DFT results

We ran r2SCAN+rVV10 on imidazole adsorbed on bare Cu(111) (molecular adsorption, coverage 1.14 nm⁻²) and found that its shortest N-Cu bond length between adsorbate and surface is 2.01 Å and its largest Δr(C–N) upon adsorption is -0.012 Å.